## tetragonal Ag1 Cu3 Nb8 (space group I4mm)
PET-OMAD-S (machine-learned potential) results
modulus of rigidity (Hill average): 36.95 GPa
Hill-averaged Young's modulus: 102.7 GPa
maximum zone-centre phonon frequency ω_max of the modelled cell: 224.0 cm^-1
mixing enthalpy with respect to P4/nmm Nb2Cu and P4/nmm Nb2Ag: 13.09 meV atom⁻¹
Hill-averaged Poisson ratio: 0.389
polycrystalline longitudinal elastic wave velocity vl: 4.769 km s⁻¹

## ZnGa2Se3S (space group Cm)
PET-OMat-S+D3(BJ) (machine-learned potential) results
modulus of rigidity (Hill average): 27.96 GPa
Hill-averaged Young's modulus: 69.77 GPa
maximum zone-centre phonon frequency ω_max of the modelled cell: 317.4 cm^-1
mixing enthalpy with respect to I-42m ZnGa2Se4 and I-42m ZnGa2S4: 4.388 meV atom⁻¹
Hill-averaged Poisson ratio: 0.247
polycrystalline longitudinal elastic wave velocity vl: 4.112 km s⁻¹